Simulation summary

Q: What does r2SCAN give for aluminum niobate (AlNbO₄) (space group I-4m2) (started as Imm2)?
A: The total-energy difference E − E_I-4m2 is 0.00 meV per atom.